Simulation summary

vapor-phase elimination of atomic I from GeBr2I to give GeBr2 by CCSD(T)//ωB97X-D3(BJ) (remark: not checked against measurements) → bond dissociation energy D_0 0.81 eV
gas-phase dissociation Ni(CO)3(NMe3) → Ni(CO)3 + NMe3 by PBE0-D3(BJ)//ωB97X-D3(BJ) (remark: not checked against measurements) → bond dissociation energy D_0 0.72 eV
gas-phase dissociation Pt(MeCp)Me2 → Pt(MeCp)Me + CH3 by r²SCAN-D4//ωB97X-D3(BJ) (remark: not checked against measurements; a ground state's spin is unsure) → bond dissociation energy D_0 2.46 eV
vapor-phase elimination of atomic H from TaHF4 to give TaF4 by CCSD(T)//ωB97X-D3(BJ) (remark: not checked against measurements) → bond dissociation energy D_0 2.93 eV
gas-phase dissociation TiMe → Ti + CH3 by B2GP-PLYP-D3(BJ)//ωB97X-D3(BJ) (remark: not checked against measurements; a ground state's spin is unsure) → bond dissociation energy D_0 1.99 eV
gas-phase dissociation Zr(CH2SiMe3)Cl3 → ZrCl3 + CH2SiMe3 by B2GP-PLYP-D3(BJ)//ωB97X-D3(BJ) (remark: not checked against measurements) → bond dissociation energy D_0 3.26 eV
the gas-phase dissociation Mn(MeCp)(CO) → Mn(MeCp) + CO by PBE0-D3(BJ)//ωB97X-D3(BJ) (remark: not checked against measurements) → bond dissociation energy D_0 0.81 eV
unimolecular gas-phase decomposition of NbO(NH2)3 to NbO(NH2)2 + NH2 by CCSD(T)//ωB97X-D3(BJ) (remark: not checked against measurements; some of this molecule's thresholds have a large triples correction; a structure keeps a stray imaginary mode) → bond dissociation energy D_0 4.02 eV
gas-phase dissociation Ti(OEt)2 → Ti(OEt) + OEt by ωB97M-V//ωB97X-D3(BJ) (remark: not checked against measurements; a ground state's spin is unsure; a structure keeps a stray imaginary mode) → bond dissociation energy D_0 4.85 eV
unimolecular gas-phase decomposition of RhCl(CO) to RhCl + CO by B2GP-PLYP-D3(BJ)//ωB97X-D3(BJ) (remark: not checked against measurements; a ground state's spin is unsure) → bond dissociation energy D_0 2.02 eV
gas-phase dissociation WF6(NHMe2) → WF6 + HNMe2 by ωB97M-V//ωB97X-D3(BJ) (remark: not checked against measurements) → bond dissociation energy D_0 0.68 eV
gas-phase dissociation Al(OMe)3 → Al(OMe)2 + OCH3 by PBE0-D3(BJ)//ωB97X-D3(BJ) (remark: not checked against measurements) → bond dissociation energy D_0 4.59 eV